First-principles data

[hybrid DFT (HSE06)] Y2Pt2In3 in C2/m, monoclinic, neutral missing Y atom, 28-atom simulation cell: mean density of states in a window of roughly ±0.4 eV centred on E_F = 0.471 states/eV per atom
[DFT (r2SCAN)] NbMo5(010) surface in C2/m, monoclinic, 8.9 Å thick layer: average nearest-neighbor distance = 2.660 Å, film thickness (nucleus to nucleus) = 6.810 Å, separation of the closest pair of atoms = 2.643 Å
[HSEsol] V6AlSn in Pm-3, cubic, neutral missing Al atom, 32-atom simulation cell: mean density of states in a window of roughly ±0.4 eV centred on E_F = 0.796 states/eV per atom
[r2SCAN+rVV10] Sc4Cu4PO7 in P-3m1, far pair (remark: doubtful: it includes the strain energy of another functional's geometry): defect pairing energy (negative when pairing is favourable) = 0.264 eV